Q: What does DFT-r2SCAN give for half-Heusler ScNiSb?
A: The energy of formation is -1.0 eV per atom.

Q: What does DFT-r2SCAN give for La4Zn5P (space group P21/m)?
A: The energy of formation is -0.6 eV per atom.

Q: What does DFT-r2SCAN give for LiScRhSb (space group F-43m)?
A: The energy of formation is -0.9 eV per atom.

Task: estimate the r2SCAN+rVV10 result for AgGeSiTe4 (space group P4/nmm).
Answer: energy of formation 0.1 eV per atom

Q: What does DFT-r2SCAN give for KAlBi (space group P2_1/c)?
A: The energy of formation is -0.3 eV per atom.

Q: What does DFT-r2SCAN give for Y2Ge (space group I4/mmm)?
A: The energy of formation is -0.7 eV per atom.

Task: estimate the DFT-r2SCAN result for LuTh3Cr8Al6C6 (space group Cm).
Answer: energy of formation -0.3 eV per atom

Task: estimate the DFT-PBEsol result for SrC2 (space group P2).
Answer: energy of formation 0.0 eV per atom
In experiments on SrC2 (tetragonal, I4/mmm), the formation enthalpy is -84.5 kJ/mol (298 K).

Q: What does DFT-r2SCAN give for HfMnNiZn2Ge4 (space group P-4m2)?
A: The energy of formation is -0.2 eV per atom.

Q: What does DFT-r2SCAN give for Co2MnO5(OH) (space group Cm)?
A: The energy of formation is -1.4 eV per atom.

Task: estimate the DFT-r2SCAN result for Zn2Fe3N3 (space group P6_3/mmc).
Answer: energy of formation 0.1 eV per atom

Q: What does DFT-r2SCAN give for IrVO3 (space group P-31m)?
A: The energy of formation is -1.8 eV per atom.

Task: estimate the r2SCAN+rVV10 result for ScSbO (space group P4/nmm).
Answer: energy of formation -2.3 eV per atom

Q: What does r2SCAN+rVV10 give for Ba5GeN2 (space group Pmmn)?
A: The energy of formation is -0.6 eV per atom.

Task: estimate the DFT-r2SCAN result for Na3BO3 (trisodium borate) (space group Cmcm).
Answer: energy of formation -2.1 eV per atom

Task: estimate the DFT-r2SCAN result for Sc3RhB2 (space group Pmmm).
Answer: energy of formation -0.7 eV per atom

Q: What does r2SCAN+U give for La2NiInO6 (space group Pmc2_1)?
A: The energy of formation is -2.7 eV per atom.

Task: estimate the r2SCAN+rVV10 result for CuSO4·5H2O (space group P-1).
Answer: energy of formation -1.1 eV per atom
When it is measured, the formation enthalpy is -544.45 kcal/mol for CuSO4(H2O)5 (chalcanthite, 298 K).

Q: What does r2SCAN+U+rVV10 give for CoWO3(CO3) (space group R3)?
A: The energy of formation is -1.7 eV per atom.

Q: What does DFT-r2SCAN give for Ta7B2 (space group Pmc2_1)?
A: The energy of formation is -0.4 eV per atom.

Task: estimate the r2SCAN+U+rVV10 result for MnGeTeO6 (space group P312).
Answer: energy of formation -1.7 eV per atom

Task: estimate the DFT-r2SCAN result for Ta2Ir5Si (space group Cmc2_1).
Answer: energy of formation -0.7 eV per atom

Task: estimate the r2SCAN+rVV10 result for Mo2SiO7 (space group P2).
Answer: energy of formation -2.4 eV per atom

Q: What does r2SCAN+rVV10 give for AgHg2AlSe4 (space group I-42m)?
A: The energy of formation is -0.5 eV per atom.